crystal, case, method, remark, passivation reaction energy (negative if exothermic) exchanging atoms with black P and Si (Fermi level at mid-gap of Si) [eV]
Si dangling bond (backed by three O) with P in place of the Si near the interface of SiO2 on Si(110), 4.3 Å into the amorphous SiO2 from interface 2, r²SCAN, one site in one model; not checked against measurements, 0.95
P substituting for the Si atom at a dangling-bond site (three Si back bonds) near the HfO₂/Si(001) interface, "0.6 Å into the Si from interface 1, the upper (001) face of Si against HfO2", r²SCAN, one site in one model; not checked against measurements, -1.34